DFT results

We ran rev-vdW-DF2 on Rh(100) with one top-layer Rh atom replaced by Sb (remark: this method missed its lab check on pure metals) and found that its substitution energy E_sub with SbH3 gas minus 3/2 H2 as the Sb reservoir and solid Rh as the Rh reservoir is -3.64 eV and its segregation energy relative to the equivalent site 3.7 Å below the surface (negative if this site is favored) is -1.93 eV.